Simulation summary

formula & space group & theory & remark & ΔE$_{mix}$ vs. C2/m VMoSi$_4$ and C2/m VMoGe$_4$ [meV per atom] \\
\hline
monoclinic VMoSi$_2$Ge$_2$ & Cm & MS-PBEl & doubtful: it includes the strain energy of another functional's geometry & 24.72 \\